Simulation summary

| Compound | Space group | Method | ρ [g/cm3] | Energy relative to the most stable decomposition products [meV/atom] | E$_{coh}$ [eV per atom] | Density of states at the Fermi energy [per eV per atom] |
|---|---|---|---|---|---|---|
| orthorhombic Sn$_{3}$NiCo | Pnnm | DFT (r2SCAN) | 8.51 | 65 | 3.81 | 0.44 |